First-principles data

- Co-Fe compound CoFe (space group P6̄m2), (112̄0)-oriented surface, 4.9 Å film: DFT (PBEsol) (remark: doubtful) work function 3.75 eV
- Sn₂SeTe (space group R3̄m), (112̄0)-oriented surface, 6.5 Å film: r2SCAN meta-GGA work function 4.38 eV
- Ta2NbC3 (space group P-62m), (10-11) surface, 10.0 Å film: PW91 work function 4.76 eV
- Ni₂SbTe₂ (space group P6₃/mmc), two-dimensional crystal, 1 layer: r2SCAN+rVV10 work function 4.88 eV